Relaxed structures from a DFT study of the etch step (*N)2(*NH)SiF + HF(g) + H2O(g) → (*N)2SiF2···*NH2 + H2O(g) (HF adding across the Si-N back bond (to *NH), with H2O as the proton's relay; biaxially strained by -4%) on β-Si3N4(0001) with 6.0 NH2 and 6.0 NH per nm²

They can include metastable forms, forms that only their symmetry keeps from distorting, and reference structures, such as a clean host or a free molecule. Many lattices were held, and may come from another functional. Learned potentials proposed many of the starting structures, and made any amorphous part.

A slab (2 F, 46 H, 68 N, 1 O and 45 Si atoms), relaxed in r2SCAN+rVV10 with the first 60 atoms held:
162
Lattice="12.6318 0 0 -6.3159 10.9395 0 0 0 25" pbc="T T F"
H 10.47 0.937 6
H 6.585 1.306 6
H 1.892 1.403 6
H 4.155 4.584 6
H 0.269 4.953 6
H 8.208 5.05 6
H -2.161 8.23 6
H 6.585 8.599 6
H 1.893 8.696 6
H 4.364 1.791 6.36
H -0.631 2.618 6.36
H 8.898 2.885 6.359
H -1.951 5.438 6.36
H 5.685 6.264 6.36
H 2.582 6.531 6.359
H 4.364 9.084 6.36
H -0.631 9.911 6.36
H -3.734 10.178 6.359
N 8.421 0 7.197
Si 10.067 0.204 7.197
Si 7.422 1.323 7.197
Si 1.459 2.119 7.197
N -0.195 2.296 7.197
N 4.425 2.329 7.197
N 8.402 2.667 7.197
N 2.105 3.647 7.197
Si 3.751 3.85 7.197
Si 1.106 4.97 7.197
Si 7.775 5.766 7.197
N 6.121 5.943 7.197
N -1.891 5.976 7.197
N 2.086 6.314 7.197
N -4.211 7.293 7.197
Si -2.565 7.497 7.197
Si 7.422 8.616 7.197
Si 1.459 9.412 7.197
N -0.195 9.589 7.197
N 4.425 9.622 7.197
N -4.229 9.96 7.197
N 4.211 0 8.649
N 10.545 0.979 8.649
N 1.891 1.317 8.649
N 6.511 1.35 8.649
Si 4.857 1.527 8.649
Si -1.106 2.323 8.649
Si 8.881 3.443 8.649
N -2.105 3.647 8.649
N 4.229 4.626 8.649
N 0.195 4.997 8.649
N 8.207 4.964 8.649
Si -1.459 5.174 8.649
Si 5.21 5.97 8.649
Si 2.565 7.089 8.649
N 4.211 7.293 8.649
N -2.086 8.272 8.649
N 1.891 8.61 8.649
N 6.511 8.643 8.649
Si 4.857 8.82 8.649
Si -1.106 9.616 8.649
Si -3.751 10.735 8.649
N 8.425 0.002 10.144
Si 10.094 0.22 10.136
Si 7.398 1.334 10.133
Si 1.46 2.098 10.116
N -0.226 2.285 10.122
N 4.451 2.31 10.12
N 8.409 2.698 10.119
N 2.105 3.65 10.135
Si 3.774 3.866 10.134
Si 1.082 4.988 10.134
Si 7.775 5.739 10.131
N 6.09 5.929 10.119
N -1.865 5.955 10.119
N 2.092 6.349 10.121
N 8.42 7.292 10.137
Si -2.544 7.51 10.132
Si 7.395 8.626 10.134
Si 1.461 9.387 10.135
N -0.225 9.579 10.119
N 4.456 9.605 10.121
N -4.229 9.991 10.118
N 10.542 0.95 11.628
N 1.884 1.341 11.59
N 6.541 1.347 11.619
Si 4.86 1.551 11.605
Si -1.076 2.304 11.617
Si 8.859 3.436 11.6
N 4.217 4.597 11.619
N 0.229 5.007 11.62
N 8.193 4.989 11.615
Si -1.451 5.208 11.61
Si 5.231 5.952 11.608
Si 2.537 7.085 11.61
N -2.105 8.245 11.617
N 1.871 8.639 11.621
N 6.54 8.642 11.617
Si 4.862 8.853 11.612
Si -1.086 9.594 11.606
Si -3.781 10.714 11.609
N -2.097 3.646 11.721
N 4.21 7.296 11.709
N -2.109 10.936 11.712
N 4.438 2.364 13.036
N 8.351 2.668 13.026
N 6.131 5.896 13.044
N -1.872 6.017 13.039
N -0.183 9.544 13.042
N -4.297 9.971 13.044
Si 10.082 0.26 13.142
Si 7.357 1.31 13.138
Si 1.514 2.11 13.06
N -0.164 2.263 13.068
Si 3.782 3.916 13.144
Si 1.042 4.987 13.147
Si 7.807 5.716 13.131
N 2.041 6.339 13.051
Si -2.545 7.561 13.139
Si 7.349 8.606 13.142
Si 1.489 9.35 13.147
N 4.453 9.663 13.05
N 2.106 3.663 13.286
N 8.418 7.291 13.313
N 2.098 10.931 13.322
H -0.448 3.043 13.671
H -2.209 5.354 13.733
H 2.793 6.35 13.739
H 5.756 6.559 13.723
H 4.102 8.998 13.738
H -0.599 10.152 13.743
H 4.214 1.706 13.772
H 9.024 2.828 13.764
H -3.599 10.056 13.778
F 2.061 1.291 14.341
N 10.508 1.057 14.642
N 6.414 1.25 14.588
H 11.088 1.882 14.633
N 0.084 4.836 14.562
N 4.149 4.775 14.591
N 8.355 4.92 14.578
N -2.149 8.431 14.582
N 6.388 8.461 14.573
N 2.049 8.588 14.593
H 5.868 2.044 14.883
H 7.878 4.075 14.859
H 5.102 4.96 14.861
H -0.538 5.564 14.868
H 1.703 7.685 14.875
H -1.183 8.521 14.86
H 5.805 9.228 14.87
H 9.708 1.199 15.248
H 0.461 4.288 15.329
H 6.883 0.809 15.369
H 3.572 4.5 15.377
H 8.404 5.567 15.357
H 6.931 8.118 15.356
H -2.734 8.176 15.368
H 2.147 9.218 15.378
H 0.822 0.263 15.458
H 11.925 0.445 15.617
O 0.138 0.378 16.137
H 0.364 1.815 16.517
F 0.466 2.78 16.679

A slab (2 F, 44 H, 68 N and 45 Si atoms), relaxed in r2SCAN+rVV10 with the first 60 atoms held:
159
Lattice="12.6318 0 0 -6.3159 10.9395 0 0 0 25" pbc="T T F"
H 10.47 0.937 6
H 6.585 1.306 6
H 1.892 1.403 6
H 4.155 4.584 6
H 0.269 4.953 6
H 8.208 5.05 6
H -2.161 8.23 6
H 6.585 8.599 6
H 1.893 8.696 6
H 4.364 1.791 6.36
H -0.631 2.618 6.36
H 8.898 2.885 6.359
H -1.951 5.438 6.36
H 5.685 6.264 6.36
H 2.582 6.531 6.359
H 4.364 9.084 6.36
H -0.631 9.911 6.36
H -3.734 10.178 6.359
N 8.421 0 7.197
Si 10.067 0.204 7.197
Si 7.422 1.323 7.197
Si 1.459 2.119 7.197
N -0.195 2.296 7.197
N 4.425 2.329 7.197
N 8.402 2.667 7.197
N 2.105 3.647 7.197
Si 3.751 3.85 7.197
Si 1.106 4.97 7.197
Si 7.775 5.766 7.197
N 6.121 5.943 7.197
N -1.891 5.976 7.197
N 2.086 6.314 7.197
N -4.211 7.293 7.197
Si -2.565 7.497 7.197
Si 7.422 8.616 7.197
Si 1.459 9.412 7.197
N -0.195 9.589 7.197
N 4.425 9.622 7.197
N -4.229 9.96 7.197
N 4.211 0 8.649
N 10.545 0.979 8.649
N 1.891 1.317 8.649
N 6.511 1.35 8.649
Si 4.857 1.527 8.649
Si -1.106 2.323 8.649
Si 8.881 3.443 8.649
N -2.105 3.647 8.649
N 4.229 4.626 8.649
N 0.195 4.997 8.649
N 8.207 4.964 8.649
Si -1.459 5.174 8.649
Si 5.21 5.97 8.649
Si 2.565 7.089 8.649
N 4.211 7.293 8.649
N -2.086 8.272 8.649
N 1.891 8.61 8.649
N 6.511 8.643 8.649
Si 4.857 8.82 8.649
Si -1.106 9.616 8.649
Si -3.751 10.735 8.649
Si 10.089 0.209 10.124
Si 7.408 1.317 10.124
N -0.214 2.279 10.1
N 4.469 2.328 10.115
N 8.411 2.69 10.117
N 2.107 3.634 10.125
Si 3.769 3.873 10.129
Si 1.085 4.965 10.129
Si 7.772 5.745 10.129
N 6.088 5.935 10.117
N -1.846 5.964 10.126
N 2.069 6.349 10.121
N -4.208 7.294 10.134
Si -2.54 7.517 10.137
Si 7.4 8.633 10.134
Si 1.452 9.373 10.137
N -0.232 9.574 10.123
N 4.46 9.604 10.119
N -4.23 10.005 10.133
N 2.114 10.922 10.129
Si 1.481 2.074 10.171
Si -1.121 2.325 11.519
N 10.528 0.955 11.617
N 6.562 1.292 11.599
Si 4.892 1.581 11.596
Si 8.837 3.434 11.603
N 4.158 4.657 11.593
N 0.231 4.914 11.622
N 8.182 4.989 11.612
Si -1.441 5.211 11.614
Si 5.218 5.971 11.597
Si 2.52 7.065 11.618
N -2.119 8.265 11.62
N 1.854 8.624 11.628
N 6.532 8.618 11.611
Si 4.86 8.851 11.606
Si -1.098 9.618 11.611
Si -3.785 10.742 11.633
N 4.21 0.032 11.721
N 1.872 1.357 11.681
N 10.518 3.656 11.718
N 4.19 7.308 11.721
N -0.167 2.162 12.986
N 4.698 2.522 12.995
N 8.352 2.661 13.029
N 6.122 5.9 13.032
N -1.855 6.027 13.038
N 2.015 6.285 13.048
N 4.468 9.685 13.038
Si 10.044 0.255 13.131
Si 7.341 1.314 13.133
Si 3.813 3.944 13.126
Si 1.065 4.892 13.14
Si 7.796 5.712 13.129
Si -2.548 7.568 13.142
Si 7.339 8.595 13.137
Si 1.468 9.344 13.144
N -0.202 9.54 13.053
N -4.348 9.979 13.051
H -0.39 1.214 13.287
N 2.148 3.592 13.345
N 8.413 7.285 13.31
N 2.077 10.925 13.318
Si 1.654 1.968 13.372
H 4.494 1.873 13.744
H 9.083 2.723 13.732
H -0.563 2.78 13.706
H -2.225 5.366 13.719
H 2.767 6.315 13.737
H 5.729 6.539 13.721
H 4.153 9.019 13.742
H -3.708 10.128 13.823
H -0.62 10.15 13.75
F 2.916 1.15 14.059
N 0.053 4.701 14.525
N 10.459 1.144 14.572
N 6.439 1.226 14.611
N 4.146 4.825 14.582
N 8.362 4.924 14.566
N -2.161 8.419 14.592
N 6.374 8.472 14.577
N 2.049 8.569 14.576
H 7.966 4.036 14.833
H -0.567 5.434 14.826
H 1.7 7.662 14.843
F 0.937 1.681 14.907
H 5.101 4.973 14.868
H -1.203 8.528 14.884
H 5.861 9.288 14.875
H 11.381 1.202 14.987
H 5.942 2.023 14.975
H 6.908 0.715 15.346
H 9.773 0.993 15.299
H 0.497 4.22 15.296
H 6.918 8.103 15.348
H 3.568 4.514 15.353
H 8.418 5.556 15.355
H -2.772 8.207 15.369
H 2.14 9.188 15.37

A slab (2 F, 44 H, 68 N and 45 Si atoms), relaxed in r2SCAN+rVV10 with the first 60 atoms held:
159
Lattice="12.6318 0 0 -6.3159 10.9395 0 0 0 25" pbc="T T F"
H 10.47 0.937 6
H 6.585 1.306 6
H 1.892 1.403 6
H 4.155 4.584 6
H 0.269 4.953 6
H 8.208 5.05 6
H -2.161 8.23 6
H 6.585 8.599 6
H 1.893 8.696 6
H 4.364 1.791 6.36
H -0.631 2.618 6.36
H 8.898 2.885 6.359
H -1.951 5.438 6.36
H 5.685 6.264 6.36
H 2.582 6.531 6.359
H 4.364 9.084 6.36
H -0.631 9.911 6.36
H -3.734 10.178 6.359
N 8.421 0 7.197
Si 10.067 0.204 7.197
Si 7.422 1.323 7.197
Si 1.459 2.119 7.197
N -0.195 2.296 7.197
N 4.425 2.329 7.197
N 8.402 2.667 7.197
N 2.105 3.647 7.197
Si 3.751 3.85 7.197
Si 1.106 4.97 7.197
Si 7.775 5.766 7.197
N 6.121 5.943 7.197
N -1.891 5.976 7.197
N 2.086 6.314 7.197
N -4.211 7.293 7.197
Si -2.565 7.497 7.197
Si 7.422 8.616 7.197
Si 1.459 9.412 7.197
N -0.195 9.589 7.197
N 4.425 9.622 7.197
N -4.229 9.96 7.197
N 4.211 0 8.649
N 10.545 0.979 8.649
N 1.891 1.317 8.649
N 6.511 1.35 8.649
Si 4.857 1.527 8.649
Si -1.106 2.323 8.649
Si 8.881 3.443 8.649
N -2.105 3.647 8.649
N 4.229 4.626 8.649
N 0.195 4.997 8.649
N 8.207 4.964 8.649
Si -1.459 5.174 8.649
Si 5.21 5.97 8.649
Si 2.565 7.089 8.649
N 4.211 7.293 8.649
N -2.086 8.272 8.649
N 1.891 8.61 8.649
N 6.511 8.643 8.649
Si 4.857 8.82 8.649
Si -1.106 9.616 8.649
Si -3.751 10.735 8.649
Si 10.104 0.211 10.134
Si 7.41 1.312 10.122
N -0.221 2.29 10.103
N 4.467 2.324 10.117
N 8.408 2.687 10.113
N 2.103 3.627 10.135
Si 3.766 3.868 10.13
Si 1.085 4.964 10.129
Si 7.771 5.745 10.128
N 6.087 5.925 10.116
N -1.844 5.972 10.119
N 2.075 6.341 10.114
N -4.208 7.294 10.135
Si -2.541 7.521 10.136
Si 7.404 8.636 10.134
Si 1.453 9.377 10.136
N -0.231 9.582 10.123
N 4.466 9.603 10.119
N -4.226 10.005 10.134
N 2.125 10.924 10.137
Si 1.466 2.068 10.175
Si -1.116 2.333 11.535
N 10.569 0.937 11.639
N 6.57 1.299 11.602
Si 4.899 1.582 11.6
Si 8.84 3.439 11.586
N 4.158 4.636 11.603
N 0.238 4.951 11.629
N 8.172 4.988 11.615
Si -1.439 5.217 11.602
Si 5.215 5.952 11.594
Si 2.531 7.067 11.601
N -2.114 8.261 11.622
N 1.848 8.616 11.622
N 6.543 8.618 11.614
Si 4.871 8.835 11.596
Si -1.103 9.623 11.611
Si -3.793 10.745 11.64
N 4.203 0.038 11.718
N 1.81 1.339 11.695
N 10.51 3.669 11.668
N 4.2 7.296 11.687
N -0.211 2.37 13.024
N 4.692 2.504 13.009
N 8.386 2.643 13.012
N 6.113 5.901 13.034
N -1.872 6.017 13.031
N 2.064 6.291 13.041
N -0.202 9.548 13.05
N 4.452 9.622 13.039
Si 10.066 0.202 13.136
Si 7.363 1.309 13.132
Si 3.798 3.92 13.136
Si 1.099 4.921 13.133
Si 7.785 5.714 13.126
Si -2.55 7.566 13.143
Si 7.343 8.592 13.144
Si 1.467 9.342 13.137
N -4.319 9.954 13.053
N 8.413 7.277 13.326
N 2.09 10.917 13.291
Si 1.571 1.95 13.378
N 2.128 3.577 13.367
H -0.408 3.245 13.545
H -0.764 1.742 13.637
H 4.443 1.844 13.736
H -2.222 5.354 13.719
H 2.821 6.319 13.722
H 5.73 6.555 13.715
H 4.079 8.952 13.709
H -0.61 10.163 13.749
H 8.958 2.943 13.789
H -3.693 10.128 13.831
F 2.876 1.166 14.054
N 0.085 4.807 14.535
N 10.632 0.921 14.598
N 6.48 1.234 14.616
N 4.141 4.814 14.585
N 8.311 4.89 14.574
N -2.143 8.399 14.597
N 6.374 8.459 14.58
N 2.047 8.571 14.569
H -0.516 5.574 14.793
H 5.793 9.24 14.841
F 0.866 1.542 14.875
H 7.761 4.09 14.862
H 5.097 4.975 14.858
H 1.709 7.665 14.851
H -1.183 8.523 14.874
H 5.925 1.999 14.962
H 11.502 0.677 15.054
H 10.095 1.575 15.145
H 0.541 4.378 15.329
H 8.378 5.546 15.344
H 6.949 0.731 15.356
H 3.576 4.502 15.365
H -2.746 8.194 15.382
H 6.932 8.156 15.369
H 2.183 9.197 15.352

A slab (2 F, 46 H, 68 N, 1 O and 45 Si atoms), relaxed in r2SCAN+rVV10 with the first 60 atoms held:
162
Lattice="12.6318 0 0 -6.3159 10.9395 0 0 0 25" pbc="T T F"
H 10.47 0.937 6
H 6.585 1.306 6
H 1.892 1.403 6
H 4.155 4.584 6
H 0.269 4.953 6
H 8.208 5.05 6
H -2.161 8.23 6
H 6.585 8.599 6
H 1.893 8.696 6
H 4.364 1.791 6.36
H -0.631 2.618 6.36
H 8.898 2.885 6.359
H -1.951 5.438 6.36
H 5.685 6.264 6.36
H 2.582 6.531 6.359
H 4.364 9.084 6.36
H -0.631 9.911 6.36
H -3.734 10.178 6.359
N 8.421 0 7.197
Si 10.067 0.204 7.197
Si 7.422 1.323 7.197
Si 1.459 2.119 7.197
N -0.195 2.296 7.197
N 4.425 2.329 7.197
N 8.402 2.667 7.197
N 2.105 3.647 7.197
Si 3.751 3.85 7.197
Si 1.106 4.97 7.197
Si 7.775 5.766 7.197
N 6.121 5.943 7.197
N -1.891 5.976 7.197
N 2.086 6.314 7.197
N -4.211 7.293 7.197
Si -2.565 7.497 7.197
Si 7.422 8.616 7.197
Si 1.459 9.412 7.197
N -0.195 9.589 7.197
N 4.425 9.622 7.197
N -4.229 9.96 7.197
N 4.211 0 8.649
N 10.545 0.979 8.649
N 1.891 1.317 8.649
N 6.511 1.35 8.649
Si 4.857 1.527 8.649
Si -1.106 2.323 8.649
Si 8.881 3.443 8.649
N -2.105 3.647 8.649
N 4.229 4.626 8.649
N 0.195 4.997 8.649
N 8.207 4.964 8.649
Si -1.459 5.174 8.649
Si 5.21 5.97 8.649
Si 2.565 7.089 8.649
N 4.211 7.293 8.649
N -2.086 8.272 8.649
N 1.891 8.61 8.649
N 6.511 8.643 8.649
Si 4.857 8.82 8.649
Si -1.106 9.616 8.649
Si -3.751 10.735 8.649
Si 10.086 0.214 10.116
Si 7.393 1.342 10.14
Si 1.464 2.098 10.12
N -0.22 2.281 10.115
N 4.451 2.306 10.122
N 8.412 2.696 10.12
N 2.104 3.651 10.135
Si 3.774 3.863 10.134
Si 1.079 4.989 10.141
Si 7.774 5.732 10.142
N 6.089 5.924 10.116
N -1.86 5.959 10.118
N 2.084 6.353 10.116
N 8.421 7.287 10.139
Si -2.543 7.51 10.136
Si 7.401 8.625 10.133
Si 1.451 9.386 10.136
N -0.232 9.58 10.126
N 4.448 9.604 10.115
N -4.227 9.993 10.121
N 8.418 0.002 10.154
N 10.558 0.94 11.603
N 1.858 1.346 11.608
N 6.548 1.372 11.639
Si 4.86 1.55 11.612
Si -1.079 2.313 11.595
Si 8.867 3.443 11.6
N 4.217 4.583 11.623
N 0.239 5.024 11.639
N 8.164 4.978 11.635
Si -1.443 5.208 11.603
Si 5.223 5.944 11.599
Si 2.54 7.092 11.596
N -2.093 8.225 11.63
N 1.857 8.642 11.629
N 6.545 8.653 11.616
Si 4.871 8.838 11.592
Si -1.098 9.592 11.615
Si -3.793 10.722 11.617
N -2.09 3.651 11.661
N 4.21 7.294 11.668
N -2.116 10.938 11.705
Si 10.047 0.214 13.049
N 4.402 2.346 13.042
N 8.474 2.61 13.022
N 6.105 5.916 13.036
N -1.919 5.975 13.036
N 2.087 6.345 13.039
N 4.429 9.63 13.035
N -4.303 9.976 13.048
Si 1.48 2.119 13.083
N -0.199 2.277 13.063
Si 7.353 8.608 13.146
N -0.197 9.576 13.054
Si 7.375 1.341 13.158
Si 3.769 3.91 13.152
Si 1.066 5.018 13.175
Si 7.773 5.721 13.165
Si -2.555 7.535 13.15
Si 1.467 9.346 13.157
N 2.089 3.664 13.299
N 8.41 7.29 13.294
N 2.093 10.931 13.349
H -0.624 2.919 13.731
H 2.842 6.353 13.722
H 5.716 6.563 13.719
H 4.036 8.966 13.703
H 4.159 1.687 13.772
H 9.02 2.943 13.813
H -2.039 5.303 13.787
H -3.643 10.099 13.81
H -0.592 10.203 13.751
F 1.94 1.301 14.388
N 10.691 0.936 14.608
N 6.437 1.324 14.608
N 4.149 4.767 14.593
N -2.142 8.382 14.596
N 6.39 8.459 14.572
N 2.033 8.582 14.603
H 11.687 0.731 14.686
N 8.032 4.95 14.677
N 0.271 5.164 14.686
H 10.603 2.002 14.765
H 5.832 2.116 14.775
H 7.532 4.075 14.791
H -0.335 5.971 14.769
H 1.717 7.654 14.845
H 5.094 4.962 14.883
H -1.18 8.532 14.854
H 5.784 9.194 14.894
H 8.971 4.797 15.03
F 10.486 3.417 15.106
H -0.207 4.382 15.119
H 6.877 8.005 15.334
H 10.18 0.519 15.39
H 7.057 1.205 15.406
H 3.532 4.559 15.367
H -2.705 8.101 15.389
H 1.974 9.206 15.401
H 9.458 2.676 16.21
O 8.891 1.98 16.624
H 8.71 2.29 17.515

A slab (1 F, 43 H, 68 N and 45 Si atoms), relaxed in r2SCAN+rVV10 with the first 60 atoms held:
157
Lattice="12.6318 0 0 -6.3159 10.9395 0 0 0 25" pbc="T T F"
H 10.47 0.937 6
H 6.585 1.306 6
H 1.892 1.403 6
H 4.155 4.584 6
H 0.269 4.953 6
H 8.208 5.05 6
H -2.161 8.23 6
H 6.585 8.599 6
H 1.893 8.696 6
H 4.364 1.791 6.36
H -0.631 2.618 6.36
H 8.898 2.885 6.359
H -1.951 5.438 6.36
H 5.685 6.264 6.36
H 2.582 6.531 6.359
H 4.364 9.084 6.36
H -0.631 9.911 6.36
H -3.734 10.178 6.359
N 8.421 0 7.197
Si 10.067 0.204 7.197
Si 7.422 1.323 7.197
Si 1.459 2.119 7.197
N -0.195 2.296 7.197
N 4.425 2.329 7.197
N 8.402 2.667 7.197
N 2.105 3.647 7.197
Si 3.751 3.85 7.197
Si 1.106 4.97 7.197
Si 7.775 5.766 7.197
N 6.121 5.943 7.197
N -1.891 5.976 7.197
N 2.086 6.314 7.197
N -4.211 7.293 7.197
Si -2.565 7.497 7.197
Si 7.422 8.616 7.197
Si 1.459 9.412 7.197
N -0.195 9.589 7.197
N 4.425 9.622 7.197
N -4.229 9.96 7.197
N 4.211 0 8.649
N 10.545 0.979 8.649
N 1.891 1.317 8.649
N 6.511 1.35 8.649
Si 4.857 1.527 8.649
Si -1.106 2.323 8.649
Si 8.881 3.443 8.649
N -2.105 3.647 8.649
N 4.229 4.626 8.649
N 0.195 4.997 8.649
N 8.207 4.964 8.649
Si -1.459 5.174 8.649
Si 5.21 5.97 8.649
Si 2.565 7.089 8.649
N 4.211 7.293 8.649
N -2.086 8.272 8.649
N 1.891 8.61 8.649
N 6.511 8.643 8.649
Si 4.857 8.82 8.649
Si -1.106 9.616 8.649
Si -3.751 10.735 8.649
N 8.421 0.002 10.145
Si 10.091 0.218 10.135
Si 7.398 1.339 10.134
Si 1.461 2.098 10.12
N -0.225 2.282 10.121
N 4.452 2.311 10.119
N 8.409 2.701 10.12
N 2.105 3.651 10.138
Si 3.775 3.866 10.134
Si 1.081 4.987 10.133
Si 7.775 5.737 10.134
N 6.09 5.925 10.12
N -1.864 5.956 10.119
N 2.089 6.349 10.119
N -4.21 7.291 10.14
Si -2.542 7.51 10.133
Si 7.397 8.626 10.133
Si 1.459 9.387 10.134
N -0.226 9.579 10.119
N 4.45 9.602 10.118
N -4.229 9.992 10.118
N 10.541 0.944 11.625
N 1.884 1.348 11.598
N 6.542 1.364 11.623
Si 4.86 1.552 11.604
Si -1.081 2.3 11.613
Si 8.859 3.434 11.608
N 4.222 4.589 11.624
N 0.227 5.009 11.621
N 8.185 4.987 11.622
Si -1.454 5.205 11.609
Si 5.232 5.949 11.609
Si 2.537 7.084 11.606
N -2.098 8.242 11.619
N 1.866 8.637 11.621
N 6.542 8.641 11.617
Si 4.863 8.845 11.604
Si -1.086 9.596 11.606
Si -3.78 10.721 11.606
N 4.208 -0.001 11.702
N -2.098 3.645 11.708
N 4.21 7.289 11.699
N 4.422 2.352 13.038
N 8.379 2.669 13.044
N 6.132 5.91 13.047
N -1.876 6.01 13.041
N 2.051 6.327 13.046
N -0.181 9.564 13.04
N 4.438 9.642 13.038
N -4.289 9.974 13.035
Si 10.094 0.25 13.14
Si 7.367 1.322 13.137
Si 1.5 2.103 13.078
N -0.17 2.255 13.056
Si 3.778 3.908 13.145
Si 1.041 4.982 13.14
Si 7.808 5.72 13.138
Si -2.544 7.56 13.141
Si 7.355 8.618 13.141
Si 1.49 9.363 13.141
N 8.42 0 13.329
N 2.102 3.66 13.313
N 8.416 7.297 13.323
H 9.139 2.671 13.722
H -0.544 2.929 13.724
H -2.252 5.35 13.721
H 2.807 6.338 13.728
H 5.754 6.575 13.722
H 4.09 8.98 13.729
H -0.589 10.188 13.732
H 4.196 1.691 13.771
H -3.632 10.107 13.797
F 1.995 1.297 14.38
N 10.503 1.123 14.581
N 6.404 1.256 14.581
N 4.171 4.769 14.591
N 0.087 4.867 14.578
N 8.374 4.937 14.576
N -2.134 8.426 14.582
N 6.388 8.511 14.577
N 2.04 8.579 14.584
H 11.475 1.251 14.818
H 8.029 4.022 14.822
H 5.134 4.942 14.834
H -0.539 5.612 14.841
H 1.68 7.67 14.829
H -1.166 8.539 14.841
H 5.826 9.31 14.829
H 5.875 2.072 14.851
H 9.97 0.809 15.382
H 6.927 0.89 15.366
H 0.595 4.497 15.37
H 3.627 4.463 15.388
H 8.407 5.555 15.376
H -2.708 8.169 15.374
H 6.932 8.192 15.37
H 2.076 9.199 15.384

A slab (2 F, 46 H, 68 N, 1 O and 45 Si atoms), relaxed in r2SCAN+rVV10 with the first 60 atoms held:
162
Lattice="12.6318 0 0 -6.3159 10.9395 0 0 0 25" pbc="T T F"
H 10.47 0.937 6
H 6.585 1.306 6
H 1.892 1.403 6
H 4.155 4.584 6
H 0.269 4.953 6
H 8.208 5.05 6
H -2.161 8.23 6
H 6.585 8.599 6
H 1.893 8.696 6
H 4.364 1.791 6.36
H -0.631 2.618 6.36
H 8.898 2.885 6.359
H -1.951 5.438 6.36
H 5.685 6.264 6.36
H 2.582 6.531 6.359
H 4.364 9.084 6.36
H -0.631 9.911 6.36
H -3.734 10.178 6.359
N 8.421 0 7.197
Si 10.067 0.204 7.197
Si 7.422 1.323 7.197
Si 1.459 2.119 7.197
N -0.195 2.296 7.197
N 4.425 2.329 7.197
N 8.402 2.667 7.197
N 2.105 3.647 7.197
Si 3.751 3.85 7.197
Si 1.106 4.97 7.197
Si 7.775 5.766 7.197
N 6.121 5.943 7.197
N -1.891 5.976 7.197
N 2.086 6.314 7.197
N -4.211 7.293 7.197
Si -2.565 7.497 7.197
Si 7.422 8.616 7.197
Si 1.459 9.412 7.197
N -0.195 9.589 7.197
N 4.425 9.622 7.197
N -4.229 9.96 7.197
N 4.211 0 8.649
N 10.545 0.979 8.649
N 1.891 1.317 8.649
N 6.511 1.35 8.649
Si 4.857 1.527 8.649
Si -1.106 2.323 8.649
Si 8.881 3.443 8.649
N -2.105 3.647 8.649
N 4.229 4.626 8.649
N 0.195 4.997 8.649
N 8.207 4.964 8.649
Si -1.459 5.174 8.649
Si 5.21 5.97 8.649
Si 2.565 7.089 8.649
N 4.211 7.293 8.649
N -2.086 8.272 8.649
N 1.891 8.61 8.649
N 6.511 8.643 8.649
Si 4.857 8.82 8.649
Si -1.106 9.616 8.649
Si -3.751 10.735 8.649
Si 10.084 0.215 10.115
Si 7.393 1.34 10.138
Si 1.465 2.099 10.12
N -0.22 2.281 10.116
N 4.45 2.308 10.119
N 8.412 2.695 10.119
N 2.105 3.653 10.136
Si 3.776 3.866 10.136
Si 1.08 4.99 10.142
Si 7.773 5.73 10.143
N 6.089 5.923 10.119
N -1.863 5.958 10.118
N 2.087 6.352 10.116
N 8.418 7.286 10.145
Si -2.545 7.51 10.136
Si 7.399 8.626 10.133
Si 1.451 9.384 10.136
N -0.232 9.575 10.124
N 4.446 9.605 10.114
N -4.227 9.992 10.119
N 8.417 0.001 10.152
N 10.55 0.944 11.602
N 1.859 1.346 11.606
N 6.543 1.368 11.63
Si 4.857 1.55 11.605
Si -1.076 2.312 11.599
Si 8.87 3.431 11.602
N 4.223 4.585 11.626
N 0.239 5.027 11.64
N 8.167 4.969 11.637
Si -1.443 5.209 11.606
Si 5.23 5.946 11.609
Si 2.546 7.09 11.595
N -2.104 8.228 11.629
N 1.859 8.639 11.627
N 6.542 8.666 11.617
Si 4.868 8.844 11.594
Si -1.101 9.588 11.611
Si -3.789 10.724 11.612
N -2.09 3.649 11.668
N 4.216 7.297 11.67
N -2.114 10.936 11.696
Si 10.034 0.22 13.047
N 4.395 2.342 13.032
N 8.45 2.61 13.021
N 6.12 5.936 13.044
N -1.921 5.984 13.031
N 2.1 6.342 13.037
N 4.421 9.636 13.038
N -4.291 9.979 13.045
Si 1.481 2.116 13.084
N -0.198 2.265 13.066
Si 3.766 3.904 13.149
Si 7.353 8.621 13.141
N -0.202 9.564 13.05
Si 7.356 1.336 13.154
Si 1.069 5.022 13.176
Si 7.788 5.71 13.156
Si -2.561 7.54 13.152
Si 1.463 9.341 13.153
N 2.086 3.664 13.295
N 8.399 7.298 13.306
N 2.081 10.929 13.344
H -0.629 2.899 13.74
H 2.858 6.345 13.717
H 5.724 6.578 13.728
H 4.014 8.972 13.697
H -0.594 10.203 13.74
H 4.177 1.683 13.77
H 9 2.892 13.823
H -2.002 5.327 13.8
H -3.63 10.104 13.804
F 1.948 1.3 14.387
N 10.652 0.957 14.616
N 6.388 1.276 14.582
N 4.168 4.756 14.588
N -2.14 8.385 14.598
N 6.39 8.505 14.58
N 2.034 8.581 14.599
H 11.641 0.735 14.725
N 8.12 4.881 14.657
N 0.284 5.19 14.687
H 10.586 2.031 14.758
H 5.845 2.101 14.798
H 9.049 4.483 14.797
H -0.282 6.026 14.77
H 1.735 7.647 14.84
H -1.176 8.538 14.846
H 5.765 9.254 14.827
H 5.132 4.872 14.862
F 10.601 3.455 15.007
H -0.25 4.428 15.093
H 10.109 0.544 15.377
H 6.97 1.044 15.382
H 3.564 4.531 15.369
H 8.017 5.579 15.393
H -2.69 8.102 15.398
H 6.948 8.229 15.379
H 1.975 9.198 15.401
H 7.96 2.991 15.993
H 9.426 2.858 16.263
O 8.581 2.419 16.47
